DFT results

crystal	symmetry	case	theory	result
TaIr7	Fm-3m	(211) surface	r2SCAN	surface energy per unit area 3.07 J/m^2
calcite-type InBO3	-	-	r2SCAN	ΔH_f -2.29 eV/atom
1T-CrTe2	-	-	r2SCAN+rVV10	E_exf per unit area 27.5 meV/Å^2
CaNiAs	I41md	-	r2SCAN+rVV10	ΔH_f -0.90 eV/atom
monoclinic Pr3CBr5	C2/m	-	r2SCANh	ΔH_f -1.86 eV/atom
monoclinic Al6Sc4MgO16	P2/c	-	r2SCAN	G-modulus 80 GPa; Young's modulus E 205 GPa
orthorhombic Cu5TlS3	Cmcm	-	r2SCAN	volume 18.1 Å3/atom
cubic GaRuSc2(311) surface	Fm-3m	-	r2SCAN	E_vac − E_F 3.59 eV
cubic GaTc2V(331) surface	Fm-3m	-	r2SCAN+rVV10	E_vac − E_F 4.58 eV
monoclinic LaReO7C	P2_1/c	-	r2SCAN+rVV10	ΔH_f -2.30 eV/atom
tetragonal Cd3Pt5	P4/mmm	-	r2SCAN	theoretical density 16.46 g cm⁻³; ΔE vs. competing phases 37 meV per atom; E_coh 4.24 eV/atom; DOS at the Fermi level 0.83 per eV per atom
hexagonal AlSc3N2	P6_3/mmc	-	r2SCAN	volume 14.5 Å3/atom